At the DFT (r2SCAN) level, Ho2Zn(SO4)2(TeO3)2 (P-1) shows an average Bader charge of Ho of 2.32 e, an average Bader charge of Zn of 1.41 e, an average Bader charge of Te of 2.41 e, an average Bader charge of S of 4.10 e and an average Bader charge of O of -1.36 e.

According to r2SCAN+rVV10, AgCuIn$_2$Te$_4$ (I$\bar{4}$2m) has an average Bader charge of Ag of 0.12 e, an average Bader charge of Cu of 0.22 e, an average Bader charge of In of 0.82 e and an average Bader charge of Te of -0.49 e.

According to r2SCAN+rVV10, Cs$_2$SnIBr$_5$ (I4mm) has an average Bader charge of Cs of 0.85 e, an average Bader charge of Sn of 1.71 e, an average Bader charge of I of -0.47 e and an average Bader charge of Br of -0.59 e.

At the r2SCAN+rVV10 level, C11H15N3O3 (P-1) shows an average Bader charge of C of 0.52 e, an average Bader charge of H of 0.13 e, an average Bader charge of O of -1.25 e and an average Bader charge of N of -1.32 e.

At the DFT (r2SCAN) level, bismuth scandate (BiScO$_3$) (Pcca) shows an average Bader charge of Bi of 1.90 e, an average Bader charge of Sc of 2.06 e and an average Bader charge of O of -1.32 e.

According to DFT (r2SCAN), YScAu$_4$ (P4/mmm) has an average Bader charge of Y of 1.79 e, an average Bader charge of Sc of 1.71 e and an average Bader charge of Au of -0.88 e.

According to DFT (r2SCAN), Mg$_3$Au$_4$ (I4/mmm) has an average Bader charge of Mg of 1.63 e and an average Bader charge of Au of -1.22 e.

According to r2SCAN+U, Tl$_3$CdNp$_2$O$_9$ (P$\bar{3}$m1) has an average Bader charge of Tl of 0.86 e, an average Bader charge of Cd of 1.40 e, an average Bader charge of Np of 2.82 e and an average Bader charge of O of -1.07 e.

According to DFT (r2SCAN), K$_5$Nb(CN)$_8$ (I$\bar{4}$) has an average Bader charge of K of 0.88 e, an average Bader charge of Nb of 2.01 e, an average Bader charge of C of 0.71 e and an average Bader charge of N of -1.51 e.

At the DFT (r2SCAN) level, PbCuScSe$_3$ (Cmcm) shows an average Bader charge of Pb of 1.06 e, an average Bader charge of Cu of 0.32 e, an average Bader charge of Sc of 1.78 e and an average Bader charge of Se of -1.05 e.

At the r2SCAN+rVV10 level, Zn$_3$In$_2$Se$_6$ (P3m1) shows an average Bader charge of Zn of 0.83 e, an average Bader charge of In of 1.17 e and an average Bader charge of Se of -0.80 e.

According to r2SCAN+rVV10, BaScBi (I4/mmm) has an average Bader charge of Ba of 1.09 e, an average Bader charge of Sc of 0.86 e and an average Bader charge of Bi of -1.95 e.

At the r2SCAN+rVV10 level, Ba4PdCu (P2/m) shows an average Bader charge of Ba of 0.78 e, an average Bader charge of Pd of -1.66 e and an average Bader charge of Cu of -1.41 e.

At the DFT (r2SCAN) level, Sc$_4$Mo$_3$ (Cmme) shows an average Bader charge of Sc of 1.16 e and an average Bader charge of Mo of -1.55 e.

At the r2SCAN+rVV10 level, C$_{16}$H$_{14}$IN$_3$O$_2$ (P1) shows an average Bader charge of C of 0.18 e, an average Bader charge of H of 0.07 e, an average Bader charge of O of -1.16 e, an average Bader charge of N of -0.55 e and an average Bader charge of I of 0.08 e.

At the DFT (r2SCAN) level, CaY$_2$S$_3$ (P$\bar{3}$m1) shows an average Bader charge of Ca of 1.47 e, an average Bader charge of Y of 1.74 e and an average Bader charge of S of -1.65 e.